Crystal & Symmetry & Case & Theory & Remark & Result \\
\hline
zinc-blende Si0.5Ge0.5 & - & Si-site S (SSi), ordered-alloy cell, N↑ − N↓ equivalent to 0 μB with defect charge +2 and 1 μB with defect charge +1 & DD-r²SCAN & - & generalised configuration coordinate offset ΔQ between the +2 and +1 charge states 0.62 amu^½ Å; ΔR_max between charge states +2 and +1 0.02 Å \\
O atom transfer from adsorbed MoO2I2 to the Si-terminated (112) surface of tetragonal MoSi2, leaving MoOI2* & - & - & RPBE//rev-vdW-DF2 & this method puts whole depositions too far uphill; the surface itself rearranges & ΔE_rxn (species adsorbed separately) -0.73 eV \\
unmodified copper (111) & - & ordered monolayer of the thiol C18H38S (R-SH → RS* + ½ H2, R = octadecyl), 2-molecule cell, 5.21 molecules/nm² & r²SCAN+rVV10 on rev-vdW-DF2 geometries & not checked against measurements & work function of the surface without the monolayer 4.95 eV \\
the aqueous reaction H2O2 + SiH(OH)(SiH3)2 → H2O + SiH(OH)(SiH3)(OSiH3) & - & undissociated molecules at 1 mol/L in pure water, no explicit solvent & PBE0-D3(BJ)/SMD//B3LYP-D4 & checked against only a few measurements & Gibbs free energy of reaction at 25 °C -500.0 kJ mol⁻¹ \\
gas-phase reaction SbEt2 → SbEt + Et & - & - & a collision-limit estimate on PBE0-D3(BJ) & not checked against measurements & log₁₀ of the upper-bound high-pressure-limit rate coefficient in s⁻¹ at 200 °C -3.0; log₁₀ of the upper-bound high-pressure-limit rate coefficient in s⁻¹ at 300 °C 0.9; log₁₀ of the upper-bound high-pressure-limit rate coefficient in s⁻¹ at 400 °C 3.7 \\
gas-phase reaction Pb(OMe)4 → Pb(OMe)3 + OMe & - & - & CCSD(T)//PBE0-D3(BJ) & not checked against measurements; the program warned about an electronic state & BDE_298 189.3 kJ mol⁻¹ \\
ZrTi2O & Cmmm & geometry optimized at the r²SCAN level, axis convention c < a < b & DFT-HSE06 & - & a-axis ρ₀λ figure of merit in the constant-mean-free-path approximation 11.7 ×10⁻¹⁶ Ω m²; ρ₀λ product along b (constant mean free path approximation) 14.8 ×10⁻¹⁶ Ω m²; ρ₀λ product along c (constant mean free path approximation) 24.7 ×10⁻¹⁶ Ω m²; ρλ product (constant mean free path, from the direction-averaged conductivity) 15.5 ×10⁻¹⁶ Ω m² \\
zinc–strontium neutral-atom pair in isolation & - & putative electronic ground state & scalar-relativistic r²SCAN & - & HOMO level at 3.25 Å separation -3.36 eV; HOMO level at 3.5 Å separation -3.43 eV \\
wurtzite AlN doped with Y (8.33% of all cation sites), with the dopants filling adjacent c-planes in sequence & - & Al44Y4N48 supercell, cell relaxed to zero stress, no domain walls & DFT-PBEsol & not checked against measurements & elastic constant C11 332 GPa; elastic constant C12 130 GPa; elastic constant C13 114 GPa; elastic constant C33 306 GPa; elastic constant C44 90 GPa \\
elementary step RhO(CHD)* → RhO* + CHD* over Rh(111) & - & chd: 1,3-cyclohexadiene & rev-vdW-DF2 & this method puts whole depositions too far uphill & ΔE_rxn (species adsorbed separately) 0.25 eV \\
diamond cubic Si & Fd-3m & Zn–Cu complex (Zn_Si–Cu_i), charge +1, spin 1, about C3v symmetry, nucleus: Si with 1 Zn at 2.27 Å and 3 Si at 2.33 Å, 4.11 Å from the atom with the most spin & PBEsol on HSE06 geometries & the ground state is unsure; probably depends on the cell's size & local spin population from Voronoi analysis 0.018 electrons \\
inward hydrogen diffusion at IrSi(011) (Si-terminated) & - & axes b < a < c, 1.3 H atoms/nm², from its most stable site up to 2.15 Å deep to that 2.15 to 4.3 Å deep, no tunneling & BEEF-vdW + harmonic transition-state theory on rescaled rev-vdW-DF2 geometries and vibrations & not checked against measurements; a whole plane shifted sideways, so it may depend on the slab's size & log₁₀ k (T = 200 °C, k in s⁻¹) 8.9; log₁₀ k (T = 300 °C, k in s⁻¹) 9.6; log₁₀ k (T = 400 °C, k in s⁻¹) 10.1 \\
tantalum–bismuth neutral-atom pair in isolation & - & lowest state found, referenced to the free atoms & scalar-relativistic Hartree-Fock & not checked against measurements; lacks spin-orbit coupling, which matters here & pair potential V(r) at r = 1.2 Å 155.7 eV; pair potential V(r) at r = 1.3 Å 105.4 eV; pair potential V(r) at r = 1.4 Å 71.53 eV; pair potential V(r) at r = 1.5 Å 48.83 eV; pair potential V(r) at r = 1.6 Å 33.34 eV; pair potential V(r) at r = 1.8 Å 15.33 eV \\
bare Mo(110) & - & reaction MoO2Cl2 → MoO2Cl* + Cl* at a full inhibitor layer of hexanethiol (bound by HexSH → C6H13* + S* + ½ H2; 2.6 per nm²), 1.54 nm² cell & r²SCAN+rVV10 & not checked against measurements; the inhibitors move aside, over an unknown barrier & reaction energy with the products still adsorbed, referenced to the separated reactants -2.59 eV \\
splitting of surface-bound C2H6 into 2 surface-bound CH3 fragments on silicon-terminated NbSi2(10-12) & - & - & rev-vdW-DF2 & this method missed its lab check & forward activation barrier from the adsorbed reactant 2.31 eV; energy of the activated complex relative to the reactant in the gas phase 2.08 eV \\
ZnCl2 adsorbed on hydroxylated β-Ga2O3(010), with 5.8 terminal OH and 5.8 bridging OH per nm² & - & coverage 0.73 per nm², intact & r²SCAN+rVV10 & not checked against measurements; partly dissociated, with a bond stretched by over 18% & adsorption energy, defined as E(adsorbate/surface) − E(surface) − E(free adsorbate) -2.02 eV \\
reaction AlF2Cl(g) + e⁻ → AlF2(g) + Cl⁻(g) & - & - & CCSD(T)//ωB97X-D3(BJ) & not checked against measurements & 0 K thermochemical limit for the reaction 1.47 eV \\
the gas-phase dissociative electron attachment e⁻ + InF3(NHMe2) → InF3⁻ + HNMe2 & - & - & B2GP-PLYP-D3(BJ)//ωB97X-D3(BJ) & not checked against measurements & 0 K thermochemical limit for the reaction -0.77 eV \\
gas-phase dissociative electron attachment e⁻ + VCl3(SMe) → VCl3 + SMe⁻ & - & - & r²SCAN-D4//ωB97X-D3(BJ) & not checked against measurements & 0 K thermochemical limit for the reaction 0.92 eV \\
antipolar orthorhombic Pbca HfO2 with a calcium cation fraction of 3.12% and a compensating oxygen-vacancy concentration of 1.56% of O sites & - & coherent with the (111) plane of the polar phase at -1% biaxial strain, in its own most stable orientation, one SQS supercell (Hf31CaO63) & DFT-r2SCAN & not checked against measurements & total energy difference with respect to the Pca2_1 ferroelectric film -17.8 meV per formula unit \\
pristine p(2×2)-reconstructed Ge(100) with buckled dimers & - & surface Ge atom (bonded to 3 Ge, and to C of the adsorbate; 0.4 Å below the adsorbate-free surface's top heavy atom) beside reacted ZnEt2 (split into C2H5Zn (on Ge) and C2H5 (on Ge)), areal coverage of 0.78 per square nanometer & HSE06 ΔSCF on r²SCAN+rVV10 geometries & its lab check passed, but had no case like this; a 3p hole stands in for the 3d one; other products may be lower & binding energy E_b of the germanium 3d5/2 level with respect to the vacuum level of the surface without adsorbates (calibrated to one measured line) 34.00 eV; E_B(Ge 3d5/2) − E_B(substrate Ge 3d5/2) 0.18 eV \\
wurtzite-structure Ga0.75Sc0.25N with 4.17% of its cation sites occupied by Y & - & σ = 0, Ga34Sc12Y2N48 SQS (one configuration), homogeneous P reversal, wurtzite → h-BN-like → inverted wurtzite & DFT (LDA) & not checked against measurements & switching barrier E_b 224.7 meV per formula unit; energy difference between the reversed and initial states at fixed dopant positions 4.0 meV per formula unit \\
a-InGaZnO4 & - & O atom (of a hydroxyl; neighbours Ga at 1.89 Å (which has 4 O), Zn at 2.14 Å (4 O), Zn at 2.43 Å (4 O); H at 0.980 Å; 0.98 Å from the defect) at interstitial H (charge -1; as a hydroxyl; nearest metals Ga at 2.3 Å, Ga at 2.4 Å, Ga at 2.7 Å, Zn at 2.7 Å and Zn at 2.7 Å) & DFT-r2SCAN & such values missed their lab check; a learned potential made the glass; the structure isn't a minimum in HSE06; it may ionize in a larger cell; metals trap two of the electrons, and in HSE06 such forms are almost never as stable as charge +1; includes a lasting rearrangement of the glass & nuclear quadrupole coupling constant C_Q of ¹⁷O -5.46 MHz; quadrupolar asymmetry 0.67 \\
monoclinic HfO2 & - & Hf-site Au (AuHf), charge -2, spin 1/2, about C1 symmetry, nucleus: Hf with 7 O at 1.99 to 2.27 Å, 3.66 Å from the atom with the most spin & DFT-HSE06 & - & local spin population from Voronoi analysis 0.005 electrons; integrated d spin density inside the atomic PAW sphere 0.005 electrons \\